Simulation summary

vdW-DF3-opt2 gives the (1 0 0) face of BaPd2Sr2 (Cmc21, orthorhombic) (8.9 Å thick film) an electronic density of states near the Fermi level (within about 0.2 eV) of 0.550 states/eV per atom.
PBEsol+D3(BJ) predicts that the point defect Hg_Al (site 2 of 4) in ordered Ga0.125Al0.875P (P-42m, tetragonal) (site fraction 1/14) (remark: doubtful: it includes the strain energy of another functional's geometry) has a substitution energy of 2.23 eV.
optB88-vdW predicts that Hf2Si4Ta3 (P21/c, monoclinic) has an electronic density of states near the Fermi level (within about 0.4 eV) of 0.348 states/eV per atom.
r²SCAN predicts that BaCa2MgSn2O8 (P-3) has a ΔHf of -2.51 eV/atom.
HSE gives Sc substituting for Ba (12-fold site) in Ba2Nb2O7 (P21) (1 in 8) a theoretical largest energy gap near the Fermi level of 3.639 eV and a theoretical energy gap between occupied and unoccupied states of 0.000 eV.
r²SCAN gives the (11-20) face of ordered Ba0.75Ca0.25 (P-6m2, hexagonal) (6.3 Å thick film) (remark: doubtful: a label or description may not fit the structure that was computed) a surface energy of 0.34 J/m².
GGA-PBEsol predicts that the (1 1 0) face of Br5Fr4Tl (I4, tetragonal) (16.0 Å thick film) has an E_vac − E_VBM of 4.85 eV.
HSE predicts that the (11-20) face of AlGa2Pt2 (P-3m1, trigonal) (12.7 Å thick film) has a WF of 4.82 eV.
HSE gives the neutral point defect V_Ge (next to 3 Hf and 6 Mo) in GeHfMo (P31m, trigonal) (27 atoms per supercell) an electronic density of states near the Fermi level (within about 0.4 eV) of 0.423 states/eV per atom.
r²SCAN predicts that the point defect Rh_Al (site 2 of 2) in D022 Al3V (I4/mmm, tetragonal) (site fraction 1/27) has an a-axis lattice constant of 3.729 Å, a c-axis lattice parameter of 8.305 Å, a doped-site bond distance d_avg, averaged over the 12 nearest neighbours of 2.702 Å and a ΔV_atom/V_atom of -0.018 %.
BEEF-vdW gives Sn substituting for Ge in GdNiAl4Ge2 (R-3m) (1 in 8) an electronic density of states near the Fermi level (within about 0.4 eV) of 0.320 states/eV per atom, a spin polarization near the Fermi level of -20.17 %, a total spin magnetic moment of the cell of 27.65 μB and a maximum spin magnetic moment on a single atom of 6.744 μB.
HSE predicts that the (110) surface of Pt3Ag2 (I4/mmm) (5.9 Å film) has an electronic density of states near the Fermi level (within about 0.2 eV) of 0.554 states/eV per atom.
AM05 gives the (100) surface of NaLaTiO4 (P4/nmm) (7.5 Å film) an electron affinity χ of 1.78 eV.
EAM (force field) gives CoNi3Pt2 (Pm, monoclinic) a B0 of 200 GPa.
optB88-vdW predicts that BaMo3Te3 (P63/m) has an electronic density of states near the Fermi level (within about 0.4 eV) of 0.636 states/eV per atom.
r²SCAN gives As4LaP2Y5 (C2/m, monoclinic) an electronic density of states near the Fermi level (within about 0.4 eV) of 0.085 states/eV per atom and a ΔH_mix relative to La3PAs2 (Immm) and Y3PAs2 (Immm) of 13.18 meV atom⁻¹.